r2SCAN+rVV10 gives L12 TiPd3 in Pm-3m a density of states within about 0.4 eV of the Fermi level of 0.764 states/eV per atom. r2SCAN+SOC predicts that a neutral Ag-on-Ca antisite in cubic Ca-Ag-Cu compound CaAgCu4 in F-43m (supercell size: 24 atoms, reference: pure elements) (remark: doubtful: it includes the strain energy of another functional's geometry) has a formation energy of 1.08 eV. HISS+SOC gives the (110) surface of Mg2RhAu in P4/mmm (6.9 Å film) a theoretical band gap of 0.00 eV. RS-DDH predicts that W replacing Al (site 1 of 4) in kyanite (Al2SiO5) in P-1 (1-in-8 replacement) has a theoretical gap between filled and empty levels of 4.854 eV, a net spin moment of the cell of 3 μB and a largest spin moment on one atom of 1.655 μB. DFT (PBEsol) gives triclinic AgAu3Hg4S4 (silver gold mercury sulfide) in P-1 an electron effective mass of 0.21 electron masses. HSE06+D3 gives S replacing Se in cinnabar-type mercury(II) selenide (1-in-12 replacement) a lattice constant a of 4.370 Å, a lattice constant c of 9.787 Å, a mean distance from the doped site to its 2 nearest neighbours of 2.393 Å and a change in volume per atom of -0.690 %. DFT (PBEsol) gives tetragonal EuCoGe3 (europium cobalt germanide) in I4mm a density of states within about 0.2 eV of the Fermi level of 0.924 states/eV per atom, a spin polarisation near the Fermi level of 63.24 % and a largest spin moment on one atom of 6.649 μB. r2SCAN+rVV10 gives rhombohedral MgMn2F6 (magnesium manganese fluoride) in R-3 a theoretical band gap of 3.05 eV. r2SCAN meta-GGA gives the (010) surface of monoclinic Fe3Si4 (iron silicide) in C2/m (d_slab = 5.4 Å) (remark: doubtful) a work function of 4.51 eV. DFT (PBEsol) predicts that a (101)-oriented film of CaGe3 (calcium germanide) (approximately 13 Å thick, with Ga on the outermost Ge sites) has a density of states within about 0.2 eV of the Fermi level of 0.362 states/eV per atom. r2SCAN meta-GGA predicts that the (110) surface of cubic VCrMnGe (vanadium chromium manganese germanide) in F-43m (d_slab = 4.1 Å) (remark: doubtful) has a mean distance to the nearest neighbour of 2.518 Å, a distance between the film's outermost nuclei of 2.704 Å and a shortest distance between two atoms of 2.512 Å. r2SCAN+D3(BJ)-ATM gives As replacing Te (site 2 of 2) in monoclinic Ag2ZnSnSTe3 in Cm (1-in-12 replacement) (remark: doubtful: it includes the strain energy of another functional's geometry) a substitution energy of 0.74 eV. HSE06 hybrid DFT predicts that Cl replacing Se in monoclinic YAgSSe in P2_1 (1-in-8 replacement) has a theoretical widest gap near the Fermi level of 2.014 eV and a theoretical gap between filled and empty levels of 0.000 eV. PBEsol+D3(BJ)-ATM predicts that tetragonal U2SbN2 in I4/mmm has a magnetic moment of 0.60 μB per atom. HSE06 hybrid DFT gives monoclinic V-W-Rh compound V3WRh8 in C2/m (remark: doubtful: it includes the strain energy of another functional's geometry) an energy of mixing from WRh2 and VRh2 in the I4/mmm structure of -1.652 meV/atom. PET-OMat-S (machine-learned potential) gives tetragonal Fe-Pt-Ni compound Fe4Pt4Ni(100) surface in I4/mmm (d_slab = 8.1 Å) a surface energy of 2.22 J/m². DFT (PBEsol) predicts that a neutral Sn vacancy defect in tetragonal Yb2SnGe2 (ytterbium tin germanide) in P4/mbm (supercell size: 30 atoms, reference: pure elements) has a formation energy of 1.22 eV. TASK gives the (010) surface of orthorhombic AuGaSe2 (gold gallium selenide) in Pna2_1 (d_slab = 8.5 Å) an electron affinity of 3.28 eV. HSE06 hybrid DFT gives Bi replacing Sb (site 3 of 3) in monoclinic Mo2Sb3 (molybdenum antimonide) in C2/m (1-in-18 replacement) (remark: doubtful: it includes the strain energy of another functional's geometry) a substitution energy of 0.76 eV. HSE06 hybrid DFT predicts that a neutral native Sb interstitial in rhombohedral BaCaSbBr in R-3m (cell size N_atoms = 32) has a theoretical widest gap near the Fermi level of 0.914 eV and a theoretical gap between filled and empty levels of 0.000 eV. AM05 gives Ta replacing Sn in stannite Cu2HgSnSe4 (1-in-4 replacement) (remark: doubtful: it includes the strain energy of another functional's geometry) a substitution energy of 0.33 eV. DFT (PBEsol) gives Ru replacing Pd in Cu3Au-type PdCu3 (1-in-8 replacement) a density of states within about 0.4 eV of the Fermi level of 0.528 states/eV per atom. SOGGA predicts that hexagonal Pd2Ge in P-62m has a volume of 14.5 Å³ per atom. MACE-MPA-0 (machine-learned potential) predicts that the (11-20) surface of Hf4C2SiGe in P-6m2 (8.1 Å film) has a surface energy of 1.96 J/m².